Calculated properties

rev-vdW-DF2 gives 5-layer WSe$_2$ with AbA BcB AbA CaC AbA stacking (stacking listed bottom to top, anions in uppercase) (remark: not checked against measurements) a mean on-site electrostatic potential of layer 2 with respect to that of layer 1 (layers labeled from the bottom) of -40.7 mV, a mean on-site electrostatic potential of layer 3 with respect to that of layer 2 (layers labeled from the bottom) of 51.5 mV, a mean on-site electrostatic potential of layer 4 with respect to that of layer 3 (layers labeled from the bottom) of 51.9 mV and a mean on-site electrostatic potential of layer 5 with respect to that of layer 4 (layers labeled from the bottom) of -60.7 mV.
rev-vdW-DF2 predicts that a vdW stack of 4 MoS$_2$ monolayers in an AbA/BcB/CbC/AcA arrangement (stacking listed bottom to top, anions in uppercase) (remark: not checked against measurements) has a mean on-site electrostatic potential of layer 2 with respect to that of layer 1 (layers labeled from the bottom) of -53.0 mV, a mean on-site electrostatic potential of layer 3 with respect to that of layer 2 (layers labeled from the bottom) of 0.0 mV and a mean on-site electrostatic potential of layer 4 with respect to that of layer 3 (layers labeled from the bottom) of 53.0 mV.
r²SCAN+rVV10 gives a 3-layer stack of BN in Ab Bc Ca stacking (stacking listed bottom to top, anions in uppercase) (remark: not checked against measurements) a mean on-site electrostatic potential of layer 2 with respect to that of layer 1 (layers labeled from the bottom) of 140.0 mV, an upward e⁻ transfer (layer 1 → layer 2) of -3.23 ×10¹² cm⁻², a mean on-site electrostatic potential of layer 3 with respect to that of layer 2 (layers labeled from the bottom) of 95.1 mV and an upward e⁻ transfer (layer 2 → layer 3) of -2.92 ×10¹² cm⁻².